Calculated properties

Q: What does PET-OMat-S (machine-learned potential) give for Cr3Si (Pm-3n) (-1.2% biaxial strain in the (110) plane) (remark: without LO-TO splitting)?
A: The highest zone-center phonon frequency is 444 cm⁻¹.

Task: estimate the HSE result for WCu2Ni (P4/mmm) (remark: without LO-TO splitting).
Answer: highest zone-center phonon frequency 234 cm⁻¹

Task: estimate the DFT-LDA result for NiAlP (F-43m) (remark: without LO-TO splitting).
Answer: highest zone-center phonon frequency 318 cm⁻¹

Q: What does N12 give for Lu3AuO6 (P-1) (remark: without LO-TO splitting)?
A: The highest zone-center phonon frequency is 641 cm⁻¹.